Simulation summary

W3Mo in No. 123, neutral H interstitial, 32-atom supercell, elemental reference states | DFT (r2SCAN) | E_form 0.80 eV
Hf7ZrC2N2 in No. 5 | DFT-PBEsol | ΔEf -1.04 eV atom⁻¹
Mg2Cd2Se3Te in No. 160, neutral Cd vacancy (next to 4 Se), simulation box of 32 atoms | DFT (r2SCAN) | average outward movement of the atoms coordinating the defect site -0.070 Å | largest host-atom relaxation distance 0.143 Å
V2MoAl in No. 40 | hybrid DFT (HSE06) (remark: doubtful: it includes the strain energy of another functional's geometry) | ΔEf -0.24 eV atom⁻¹
Co4Ni5Pt in No. 38 | DFT-PBEsol (remark: doubtful: it relaxed to a cell whose proportions differ from the given one's by over 8%) | average DOS within approximately ±0.4 eV of the Fermi level 1.163 states/eV per atom | spin polarization near EF -62.83 % | Voigt–Reuss–Hill shear modulus 118.0 GPa | Hill-averaged Young's modulus 303.8 GPa | maximum atom-resolved spin moment 1.753 μB | energy of mixing ΔE_mix (reference states: Co2Pt3 and Co2Ni3, both in space group I4/mmm) -1.980 meV per atom
HfNbS2Te2 in P2/m | rVV10 (remark: without LO-TO splitting) | top zone-centre optical mode 307 cm⁻¹
Sc3In3Ga2N8 in No. 12, neutral In antisite on the Sc site (site 2 of 2), 48-atom supercell, elemental reference states | DFT (r2SCAN) | E_form 4.47 eV
IrRh2In3, (010)-cut slab, around 13 Å thick, {110} surface in the parent cubic setting, substitutional Tl on the outermost In sites | SG4 | average DOS within approximately ±0.2 eV of the Fermi level 0.527 states/eV per atom
Au3Sn2Sb in C2/c, (100) surface, 10.2 Å film | DFT (r2SCAN) | average distance from each atom to its closest neighbor 2.760 Å | film thickness measured between the outermost atomic centers 6.880 Å | shortest nearest-neighbor distance 2.685 Å
Mg2TaPt3 in No. 123, Zn atom occupying a Mg lattice site, substitution level 1/8 | DFT (LDA) | average DOS within approximately ±0.4 eV of the Fermi level 0.400 states/eV per atom
InGeI3 in Cmcm, (110) surface, 12.4 Å film | hybrid DFT (HSE06) | E_vac − E_VBM 6.02 eV
Pd12AgSn3 in P4/mmm, Cd substituting for Sn (site 1 of 2), 1 in 6 | DFT-PBEsol | average DOS within approximately ±0.4 eV of the Fermi level 0.764 states/eV per atom